Q: What does G0W0@ωB97X-D3(BJ)//ωB97X-D3(BJ) give for gaseous HfCl4(py) (name: tetrachloro(pyridine)hafnium) (remark: not checked against measurements)?
A: The IE of occupied level 19, numbered from the top with degenerate levels merged is 18.9 eV, the IE of occupied level 20, numbered from the top with degenerate levels merged is 21.7 eV, the IE of occupied level 21, numbered from the top with degenerate levels merged is 23.9 eV, the IE of occupied level 22, numbered from the top with degenerate levels merged is 24.2 eV, the IE of occupied level 23, numbered from the top with degenerate levels merged is 24.4 eV and the IE of occupied level 24, numbered from the top with degenerate levels merged is 25.3 eV.

Task: estimate the G0W0@ωB97X-D3(BJ)//ωB97X-D3(BJ) result for gaseous ReO(NMe2) (name: (dimethylamido)oxorhenium) (remark: not checked against measurements).
Answer: IE of occupied level 19, numbered from the top with degenerate levels merged 24.0 eV, IE of occupied level 20, numbered from the top with degenerate levels merged 27.8 eV and IE of occupied level 21, numbered from the top with degenerate levels merged 28.7 eV